DFT results

When a shorted capacitor of monoclinic (P21/c) HfO2 (001) between RuAl(110) electrodes (8 cation planes thick, clamped to the polar phase's lattice, twofold axis a along the polar phase's long axis, CsCl-type RuAl strained to fit the film, abrupt single-domain model, at the narrower of its two interfaces) is calculated with r2SCAN+rVV10 (remark: not checked against measurements), the areal density of contacts from the film's O to the electrode's Al is 5.1 per nm², the shortest length of contacts from the film's O to the electrode's Al is 1.81 Å, the mean length of contacts from the film's O to the electrode's Al is 1.87 Å, the areal density of contacts from the film's O to the electrode's Ru is 7.6 per nm², the shortest length of contacts from the film's O to the electrode's Ru is 2.18 Å and the mean length of contacts from the film's O to the electrode's Ru is 2.26 Å.